Computed values

M08-HX gives HfRhAs in F-43m (on the lattice of TiRhAs) a computed lowest direct bandgap of 4.115 eV.
rVV10 gives Bi3SbS3Te3 in #6 (remark: doubtful) a hole effective mass (harmonic mean over directions) of 0.209 m₀.
PBEsol gives LiCu3 in #221 (shear strain of +3.6% between the [110] and [001] directions) (remark: doubtful) an electronic DOS in a window of about ±0.2 eV centered on the Fermi energy of 0.340 states/eV per atom and an average Fermi velocity of 7.363 10⁵ m/s.
CAM-B3LYP+SOC gives Ag2HgSnSTe3 in Cm a computed electronic band gap of 2.53 eV.
HSE06 gives sphalerite-type CdTe (shear strain of +4.5% between the [001] and [110] directions) a nearest-neighbor distance averaged over all atoms of 2.829 Å, a shortest Te nearest-neighbour distance of 2.829 Å and a d_max from Te to its first coordination shell of 2.857 Å.
BLYP gives Mg2CdZnO4 in #115 (+1% [001] uniaxial strain) a strain-induced change in total energy of 0.206 meV per atom and a uniaxial stress σ (positive in tension) of 0.568 GPa.
r2SCAN predicts that LuTe in #187 (remark: without LO-TO splitting) has a highest optical phonon frequency at Γ of 153 cm-1.
optB86b-vdW predicts that NbMoCN in #160 (at 10 GPa) has an average volume per atom of 10.5 Å³ per atom.
HSE06 predicts that Ba2In6BiSb in #38 has an average volume per atom of 32.7 Å³ per atom.
PBEsol gives K2Mg2SbP in #11 (superlattice with a 2 + 2 repeat) a Debye temperature ΘD from the average sound velocity of 267.6 K.
PBEsol predicts that SrCu2Al in #194 has a formation energy of -0.22 eV atom⁻¹.
r2SCAN predicts that MgCdSe2 in P4/mmm has a frequency of the lowest Γ-point optical mode (negative values denote imaginary frequencies) of 57.93 cm-1.
r2SCAN predicts that TiCrNiAl in #216 (-2.4% [001] uniaxial strain) (remark: without LO-TO splitting) has a highest optical phonon frequency at Γ of 330 cm-1.
r2SCAN+rVV10 gives Ge3Bi2SeTe5 in #160 a formation energy of -0.12 eV atom⁻¹.
MACE-MPA-0 (machine-learned potential) predicts that ZrRh2Li in #123 (shear strain of +3.6% between the [110] and [001] directions) (remark: without LO-TO splitting) has a highest optical phonon frequency at Γ of 417 cm-1.
r2SCAN predicts that Ca2Pd2Ru2SiGe3 in #5 has an electronic DOS in a window of about ±0.4 eV centered on the Fermi energy of 0.377 states/eV per atom, a Γ-point frequency of the computational cell's topmost phonon branch of 353.8 cm-1 and a mixing enthalpy with respect to I-4m2 CaPdRuGe2 and I-4m2 CaPdRuSi2 of -1.632 meV per atom.
PBEsol predicts that CsRb2I3 in #164 (remark: without LO-TO splitting) has a highest optical phonon frequency at Γ of 88 cm-1.
HSE06+D3(BJ) predicts that Sn5SiAs6 in #8 has a computed lowest direct bandgap of 0.720 eV and a hole effective mass (harmonic mean over directions) of 0.348 m₀.
PBEsol predicts that TiMo4Al3 in I4/mmm (on the lattice of TiCu4Al3) (remark: without LO-TO splitting) has a highest optical phonon frequency at Γ of 435 cm-1.
In experiments on AlP (cubic, F-43m), the band gap is 2.42 eV. HSE06 gives wurtzite AlP a computed electronic band gap of 2.67 eV.
r2SCAN predicts that rutile WO2 in P42/mnm (+1% biaxial strain in the (100) plane) has an electronic DOS in a window of about ±0.2 eV centered on the Fermi energy of 0.261 states/eV per atom, a polarization-averaged intraband plasma energy of 4.115 eV, a direction-averaged ρλ of 16.78 10⁻¹⁶ Ω m², a strain-induced change in total energy of 2.523 meV per atom and a ⟨σ∥⟩ (tension positive) of 3.680 GPa.
HSE06 predicts that NbCr2C2N in #38 has an average volume per atom of 8.9 Å³ per atom.
HSE12s predicts that Na2TlPSe4 in #121 (remark: doubtful: the cell is unstable against strain in DFT) has a c11 of 42.48 GPa, a c12 of 15.14 GPa, a c13 of 14.22 GPa, a c33 of 26.37 GPa and a c44 of 6.43 GPa.
LDA predicts that MgIrGa in I4mm has an average volume per atom of 14.6 Å³ per atom.